Calculated properties

Calculations on a neutral Sc-on-Ga antisite defect (4-fold site) in Sr<sub>2</sub>ScAu<sub>4</sub>Ga<sub>3</sub> (P-4m2, No. 115) (simulation box of 30 atoms) with HISS yield a density of states within about 0.4 eV of the Fermi level of 0.458 states/eV per atom.
Calculations on the (10-10) surface of BaRh2In (R-3m) (4.0 Å film) with HSE06 (remark: doubtful: it includes the strain energy of another functional's geometry) yield a surface energy of 0.99 J/m2.
With rVV10, we obtain for a nanosheet of SnH<sub>2</sub>F<sub>2</sub> (P2<sub>1</sub>, No. 4) (1-layer slab) an ionization energy of 6.23 eV.
With PBEsol+DMFT, we obtain for Se substituting for B in α-molybdenum diboride (P6/mmm, No. 191) (doped with 12.5% selenium) a largest lasting moment of a d shell in the paramagnet of 0.068 μB and a largest instantaneous moment of a d shell of 1.731 μB.
Calculations on Br substituting for S in a sheet of TaSSe (substituted fraction x = 1/12) with LDA (remark: doubtful) yield a work function of 5.83 eV.
With r2SCAN, we obtain for a Ba<sub>3</sub>Al<sub>2</sub>Sn<sub>2</sub>(100) slab (Immm, No. 71) (t<sub>film</sub> = 9.1 Å) a surface energy of 0.75 J/m2.
With MS-B86bl, we obtain for HfScAs (Pmm2, No. 25) a reflectance at 589 nm of 46.87 %, a refractive index at 589 nm of 2.933, a refractive index at 193 nm of 1.762 and an extinction coefficient at 193 nm of 2.440.
With PBEsol, we obtain for YAgSTe (C2/m, No. 12) a volume of 24.7 Å³/atom.
Calculations on Ca substituting for Mg in SrMgTiPt<sub>2</sub> (I-4m2, No. 119) (substituted fraction x = 1/5) with HSE06 yield a density of states within about 0.4 eV of the Fermi level of 0.616 states/eV per atom.
Calculations on neutral interstitial H in Cs<sub>2</sub>PdH<sub>4</sub> (P4<sub>2</sub>/mnm, No. 136) (simulation box of 28 atoms) with LAK yield a net spin moment of the cell of 1 μB and a largest spin moment on one atom of 0.336 μB.
Calculations on the (100) surface of CoIn2 (Fddd) (3.9 Å film) with HISS yield a net moment of 0.62 μB/atom.
Calculations on a WIr<sub>8</sub>(001) slab (I4/mmm, No. 139) (t<sub>film</sub> = 7.7 Å) with HISS yield a density of states within about 0.2 eV of the Fermi level of 0.892 states/eV per atom.
With WC, we obtain for Rh<sub>3</sub>Pt<sub>12</sub>Cu (P4/mmm, No. 123) a density of states within about 0.4 eV of the Fermi level of 1.426 states/eV per atom.
Calculations on an YPd<sub>3</sub>Au<sub>4</sub>(100) slab (I4/mmm, No. 139) (t<sub>film</sub> = 10.2 Å) with HSE12 yield a calculated band gap of 0.00 eV.
Calculations on alpha-strontium monouranate with rMS-RPBEl yield a volume of 14.0 Å³/atom.
Calculations on a neutral Sr-on-Au antisite in Sr2Au (I4/mcm) (24-atom cell) with HSE06 yield a density of states within about 0.4 eV of the Fermi level of 0.686 states/eV per atom.